Computed values

Within optB88-vdW, Ti₄Si₅Ge₃ (space group Cm) (in the unit cell of Zr₄Si₅Ge₃) is found to have a calculated bandgap of 0.00 eV.
ZnSnGePAs (space group P1) (under biaxial strain of -1% in the (001) plane) was studied in revTPSS, where its calculated bandgap equals 0.00 eV.
Pb₃ZnSTe₃ (space group R3m) was studied in HSE06, where its calculated bandgap equals 1.41 eV.
Within HSE06, A15 Nb3Sn (space group Pm-3n) is found to have a calculated bandgap of 0.00 eV. Experimentally, it has a band gap of 0 eV (A15, a metal, no gap).
YLuH₂O₂S₂ (space group Pm) (under biaxial strain of +2.4% in the (001) plane) was studied in HSE06, where its calculated bandgap equals 3.86 eV.
Hg₄Zn₃Se₂Te₅ (space group R3m) (shear strain of +4.5% between the [11̄00] and [0001] directions) was studied in PBEsol, where its calculated bandgap equals 0.00 eV.
Within HSE06+D3, CdN3 (space group P21/c) is found to have a calculated bandgap of 2.32 eV.
Within r²SCAN, Mg₃Pt₂Al₄ intermetallic (space group C2/m) is found to have a calculated bandgap of 0.00 eV.